Simulation summary

Formula & Space group & Case & Theory & Calculated band gap [eV] \\
\hline
monoclinic As3 Ge1 In1 Zn1 & Cm & (010) surface, film 6.1 angstroms in thickness & hybrid DFT (HSE06) & 0.71 \\